Calculated properties

ωB97X-D3(BJ) gives gaseous BCl2(iPr-amd)⁻ (doublet, anion of: dichloro(N,N'-diisopropylacetamidinato)borane) a Hirshfeld charge of the boron atom of 0.12 e, a least positive Hirshfeld charge at a single Cl center of -0.25 e, a max. Hirshfeld charge on one Cl atom of -0.23 e, a Hirshfeld charge of the N,N'-diisopropylacetamidinate ligand of -0.64 e, a net Hirshfeld spin population at the B site of 0.03 and a minimum Hirshfeld spin population on any Cl atom of 0.01.